Simulation summary

| Compound | Symmetry | Theory | Remark | Result |
|---|---|---|---|---|
| Ca5Ir3O12 | P-62m | r²SCAN | - | mean atomic spin moment of iridium including its induced spin density 1.63 μ_B |
| La2Mg4FePt | Amm2 | r²SCAN | - | mean atomic spin moment of iron including its induced spin density 2.12 μ_B |
| Rb2CaMnF6 | Fm-3m | r²SCAN+U | - | mean atomic spin moment of manganese including its induced spin density 5 μ_B |
| Y4MnOS6 | P63mc | r²SCAN | - | mean atomic spin moment of manganese including its induced spin density 5 μ_B |
| CoN | F-43m | r²SCAN | With all its spins parallel, the crystal lies 37 meV per spin above this order in r2SCAN, which is far less than in the model. So its spins don't follow the model, and none of these values can be relied on | mean atomic spin moment of cobalt including its induced spin density 1.18 μ_B |
| CsRuH2Cl8 | C2/m | r²SCAN+rVV10 | - | mean atomic spin moment of ruthenium including its induced spin density 3 μ_B |
| GaVO3 | P21/m | r²SCAN | - | mean atomic spin moment of vanadium including its induced spin density 1.9 μ_B |
| TiVRu2 | Fm-3m | r²SCAN | - | mean atomic spin moment of vanadium including its induced spin density 0.61 μ_B |
| Ag3MoI2Br6 | C2/m | r²SCAN | - | mean atomic spin moment of molybdenum including its induced spin density 1.22 μ_B |
| Mo2OF8 | C2/m | r²SCAN+U+rVV10 | - | mean atomic spin moment of molybdenum including its induced spin density 1 μ_B |
| MgMnF5 | P21/c | r²SCAN+U | - | mean atomic spin moment of manganese including its induced spin density 4 μ_B |
| Ba2Co(SeO3)2Cl2 | Pnnm | r²SCAN+U | - | mean atomic spin moment of cobalt including its induced spin density 3 μ_B |